{"compound": "PbHS", "space_group": "P21/c, no. 14", "method": "r2SCAN shifted to the HSE06 gap+SOC", "calculated E_onset − Eg [eV]": 0.03, "direct absorption edge (α = 10 μm⁻¹) [eV]": 2.19, "ideal solar cell efficiency for a 0.5 μm thick absorber with direct absorption only [%]": 23.1}
{"compound": "Cs2TlCeF6", "space_group": "Fm-3m", "method": "HSE06", "size of the largest magnetic moment inside any cerium atomic sphere [Bohr magnetons]": 0.93}